Computed values

compound  space group  theory  net magnetic moment μ [μB per atom]
Mn2C  I4/mcm  PBEsol  0.18